First-principles data

With SCAN, we obtain for CrAl2 (P6/mmm) a cell volume per atom of 13.4 Å³ per atom. With DFT-PBEsol, we obtain for tetragonal La-Au-Ga compound LaAuGa6 (P4/mmm, No. 123) (+2% biaxial strain in the (100) plane, other dimensions held) an average DOS within approximately ±0.2 eV of the Fermi level of 0.284 states/eV per atom, an elastic strain energy of 8.423 meV/atom and an average in-plane normal stress (+ tensile, − compressive) of 3.299 GPa. Calculations on monoclinic copper(III) fluoride (CuF3) (C2/m, No. 12) (-0.8% biaxial strain in the (001) plane) with rVV10 yield a cell volume per atom of 12.4 Å³ per atom. Calculations on cubic Ag4ICl3 (Pm-3m, No. 221) with GFN1-xTB (tight binding) yield an electron band mass of 0.62 mₑ. With SG4, we obtain for tetragonal Mg3CdS4 (magnesium cadmium sulfide) (P-4m2, No. 115) a cell volume per atom of 23.0 Å³ per atom. With DFT-PBEsol, we obtain for trigonal Ta-Mo compound Ta5Mo (P-3m1, No. 164) a ρ0λ within the basal plane of 6.216 10⁻¹⁶ Ω m², an out-of-plane (c-axis) ρλ product of 6.681 10⁻¹⁶ Ω m², a ν_VRH of 0.354, a polycrystalline longitudinal sound velocity of 4.395 km s⁻¹, a vt (polycrystal) of 2.090 km s⁻¹ and an elastic-constant Debye temperature TD of 271.1 K. With PET-OMAD-S (machine-learned potential), we obtain for MgZnSeTe (R3m) a C44 of 13.70 GPa, a ν_VRH of 0.338, a polycrystalline longitudinal sound velocity of 3.923 km s⁻¹, a vt (polycrystal) of 1.943 km s⁻¹ and an elastic-constant Debye temperature TD of 215.7 K. Calculations on PdPtAuCu2 (Cm) with DFT (r2SCAN) yield an average DOS within approximately ±0.2 eV of the Fermi level of 0.391 states/eV per atom. With HISS, we obtain for trigonal WMoSi2C4 (P3m1, No. 156) (+1% uniaxial strain along [0001]) a calculated bandgap of 0.00 eV. Calculations on LuCuSSe (P3m1) with MS1 yield an E_f of -1.28 eV atom⁻¹. With DFT-PBEsol, we obtain for tetragonal Co-Pt compound CoPt8 (I4/mmm, No. 139) (at 15 GPa) a lowest zone-center optical phonon frequency (negative if imaginary) of 104.1 cm^-1. With PET-OMat-S (machine-learned potential), we obtain for monoclinic CaMn2Sb2 (calcium manganese antimonide) (P21/m, No. 11) (remark: doubtful: it relaxed to a cell whose proportions differ from the given one's by over 8%) a lowest zone-center optical phonon frequency (negative if imaginary) of 58.59 cm^-1. Calculations on tetragonal Zn2SnSe4 (zinc tin selenide) (P-42m, No. 111) with DFT-PBEsol yield a cell volume per atom of 24.7 Å³ per atom. Calculations on orthorhombic Eu-Mg-Ag-Au compound Eu2Mg4AgAu (Amm2, No. 38) with hybrid DFT (HSE06) yield an average DOS within approximately ±0.4 eV of the Fermi level of 0.466 states/eV per atom, a spin polarisation in the vicinity of the Fermi level of 5.19 %, an ω_max(Γ) of the simulation cell of 221.6 cm^-1, a largest atomic spin magnetic moment of 7.000 μ_B and an alloy formation enthalpy from the Cmcm parent compounds EuMg2Au and EuMg2Ag of 2.397 meV/atom. Calculations on HfPtSi (F-43m) with PET-OMAD-S (machine-learned potential) yield an elastic-constant Debye temperature TD of 280.8 K. With GW (G₀W₀@HSE06), we obtain for monoclinic Cd3ZnSe3Te (Pm, No. 6) a calculated Eg (direct) of 1.913 eV. Calculations on cubic LiAg2Si (lithium silver silicide) (Fm-3m, No. 225) (on the lattice of LiCu2Si) with WC yield a lowest zone-center optical phonon frequency (negative if imaginary) of 199.8 cm^-1. With DFT-PBEsol, we obtain for tetragonal MgZn4Se5 (magnesium zinc selenide) (I-4, No. 82) a cell volume per atom of 23.1 Å³ per atom. Calculations on Mg3BN3 (P4/mmm) (-1.2% uniaxial strain along [001]) with DFT (r2SCAN) yield an average transverse strain of 0.213 %. With DFT (LDA), we obtain for tetragonal Mg4SSe2Te (P-4m2, No. 115) (+1.6% uniaxial strain along [110], other dimensions held) a calculated bandgap of 1.74 eV. With DFT-PBEsol, we obtain for KLiCdSe2 (P3m1) an elastic-constant Debye temperature TD of 229.6 K. Calculations on orthorhombic Mg2Cd3S4Se (Imm2, No. 44) (+0.75% biaxial strain in the (001) plane) with DFT-PBEsol yield an elastic strain energy of 0.390 meV/atom and an average in-plane normal stress (+ tensile, − compressive) of 0.338 GPa. With DFT-PBEsol, we obtain for tetragonal Zn4Bi2IBr (I-4, No. 82) a bulk modulus B of 30 GPa. With r2SCAN+D4, we obtain for InGa2N2As (Imm2) (+1.5% biaxial strain in the (001) plane) an average DOS within approximately ±0.2 eV of the Fermi level of 0.093 states/eV per atom.